r²SCAN gives Co4FeNi3 in Im-3m (remark: without LO-TO splitting) a highest Γ-point phonon frequency of 301 cm^-1.